DFT-r2SCAN run on MoGeO2 (space group C2/m) finished: shortest Mo nearest-neighbour distance = 2.102 angstrom, maximum distance from Mo to its first-shell neighbors = 2.103 angstrom
DFT-r2SCAN run on MoAs2 (space group C2/m) finished: shortest Mo nearest-neighbour distance = 2.578 angstrom, maximum distance from Mo to its first-shell neighbors = 3.325 angstrom
DFT-r2SCAN run on TiTa4Mo intermetallic (space group C2/m) finished: shortest Mo nearest-neighbour distance = 2.729 angstrom, maximum distance from Mo to its first-shell neighbors = 2.812 angstrom
DFT-r2SCAN run on β′-MoO3 (space group P21/c), +4.5% shear strain between [010] and [001] finished: shortest Mo nearest-neighbour distance = 1.719 angstrom, maximum distance from Mo to its first-shell neighbors = 2.290 angstrom